Calculated properties

VBaS2O8 [R-3], Cr_V, 1-in-4 replacement by DFT (PBEsol) => substitutional energy 1.05 eV